Calculated properties

Ge3 S1 Se1 Te1 [P3m1, No. 156], (11-20) surface, 4.0 Å thick film by DFT (LDA) (remark: doubtful: it includes the strain energy of another functional's geometry) -> surface energy 0.3 J/m²
orthorhombic ordered Zr<sub>0.5</sub>Ti<sub>0.5</sub>O<sub>2</sub> [P2<sub>1</sub>2<sub>1</sub>2, #18], (010) facet, film thickness 12.8 Å by PBE+U (remark: doubtful: it includes the strain energy of another functional's geometry) -> surface energy 1.1 J/m²
trigonal silver aluminum telluride [P3m1, #156], (11-20) facet, film thickness 4.4 Å by DFT-PBE (remark: doubtful: it includes the strain energy of another functional's geometry) -> surface energy 0.1 J/m²
orthorhombic PtCuO<sub>2</sub> [Pmna, #53], (110) facet, film thickness 6.6 Å by DFT-PBEsol -> surface energy 1.4 J/m²
cubic silver [Fm-3m, #225], (111) facet, film thickness 7.0 Å by PBE+D3(BJ) -> surface energy 1.3 J/m²; vs experimental value: Ag (Fm-3m): mean surface energy 1.14 J/m² (crystal-vapour)
L12 Ag<sub>3</sub>In, (111) facet, film thickness 7.3 Å by LDA (VWN) (remark: doubtful: it includes the strain energy of another functional's geometry) -> surface energy 1.0 J/m²
tetragonal AuTl<sub>2</sub> [I4/mcm, #140], (101) facet, film thickness 4.5 Å by DFT-PBE -> surface energy 0.3 J/m²
rhombohedral ordered InP<sub>0.5</sub>Sb<sub>0.5</sub> [R3m, #160], (11-20) facet, film thickness 6.6 Å by DFT-PBEsol -> surface energy 0.5 J/m²
face-centered cubic cobalt, (111) facet, film thickness 12.2 Å by DFT-PBE -> surface energy 2.1 J/m²; vs experimental value: Co (Fm-3m): mean surface energy 1.95 J/m² (solid at melting point)
D022-TiGa<sub>3</sub> [I4/mmm, #139], (100) facet, film thickness 3.7 Å by DFT-PBE (remark: doubtful: it includes the strain energy of another functional's geometry) -> surface energy 1.4 J/m²
Cs2Se3 [Cmc21], (100) surface, 8.1 Å film by DFT-PBEsol (remark: doubtful: it includes the strain energy of another functional's geometry) -> surface energy 0.2 J/m²
Ca2NBr [R-3m], (11-20) surface, 7.3 Å film by DFT-PBEsol -> surface energy 0.8 J/m²
rhombohedral NaSbSeTe [R3m, #160], (11-20) facet, film thickness 4.2 Å by MACE-MPA-0 (machine-learned potential) -> surface energy 0.2 J/m²
Sb2STe2 [C2/m], (010) surface, 4.1 Å film by revPBE+D3(BJ) (remark: doubtful: it includes the strain energy of another functional's geometry) -> surface energy 0.4 J/m²
rocksalt sodium chloride, (110) facet, film thickness 4.0 Å by DFT-PBE (remark: doubtful: it includes the strain energy of another functional's geometry) -> surface energy 0.3 J/m²; vs experimental value: NaCl (Fm-3m): surface energy 0.3 J/m² (experimental)
HInO2 [Pmn21], (100) surface, 6.7 Å film by PW91 (remark: doubtful: it includes the strain energy of another functional's geometry) -> surface energy 1.1 J/m²
CoAg [P63/mmc], (10-10) surface, 4.6 Å film by DFT-PBEsol -> surface energy 1.2 J/m²
rhombohedral ordered Mg<sub>0.2</sub>Zn<sub>0.8</sub>S [R3m, #160], (11-20) facet, film thickness 3.9 Å by DFT-PBE -> surface energy 0.3 J/m²
W2Mo [Cmme], (110) surface, 6.4 Å film by DFT-PBE (remark: doubtful: it includes the strain energy of another functional's geometry) -> surface energy 3.4 J/m²
thortveitite-type indium disilicate, (110) facet, film thickness 5.2 Å by PET-OMat-S (machine-learned potential) -> surface energy 0.8 J/m²
monoclinic CoCu [P2/m, #10], (001) facet, film thickness 6.1 Å by PET-OMat-S (machine-learned potential) -> surface energy 1.8 J/m²
orthorhombic Zr<sub>4</sub>CN [Cmmm, #65], (010) facet, film thickness 3.8 Å by DFT-PBE (remark: doubtful: it includes the strain energy of another functional's geometry) -> surface energy 1.9 J/m²
orthorhombic GeZrO<sub>4</sub> [Cmmm, #65], (100) facet, film thickness 9.8 Å by DFT-PBEsol -> surface energy 1.0 J/m²
trigonal ordered Cd<sub>0.5</sub>Zn<sub>0.5</sub>Se<sub>0.5</sub>Te<sub>0.5</sub> [P3m1, #156], (11-20) facet, film thickness 8.7 Å by Stillinger-Weber (force field) -> surface energy 0.7 J/m²